DFT results

1. low-density amorphous InGaZnO4 (5.53 g/cm³), In atom (bonded to 4 O; to 5 O without the defect; 3.86 Å from the defect) at interstitial H (charge -1; as H on metal; nearest metals Ga at 1.6 Å, Zn at 1.7 Å, Ga at 3.1 Å, Ga at 3.1 Å and Ga at 3.1 Å): HSE06 on r²SCAN geometries (remark: such values missed their lab check, which had only other elements; a learned potential made the glass; usually not the lowest form at this charge) quadrupole coupling constant C_Q of ¹¹⁵In 282 MHz